According to DFT (PBE), VNb2TaO8 (space group P2/m) (+2% uniaxial strain along [100]) has a lattice parameter a of 4.939 angstrom, a lattice constant c of 9.595 angstrom, a ρ_calc of 6.486 g/cm3, a mean NN distance of 1.981 angstrom and a mean transverse strain ε_trans of -0.811 %. At the DFT (PBE) level, cubic W4Mn2B (space group #227) shows a magnetic moment of 0.39 Bohr magnetons per atom.